Calculated properties

Crystal  Space group  Theory  Result
Ca3Co8B6  Fmmm  r²SCAN  resistivity times mean free path along worst axis 22.2 ×10⁻¹⁶ Ω m²
Zr3TeI7  P3m1  r²SCAN+rVV10  field gradient Vzz (Zr) -4.40 ×10²¹ V/m²; field gradient's asymmetry (Zr) 0.16; quadrupole coupling size (Zr) 18.7 MHz; highest NQR line (Zr) 5.59 MHz; field gradient Vzz (Te) -0.012 ×10²¹ V/m²; field gradient's asymmetry (Te) 0.00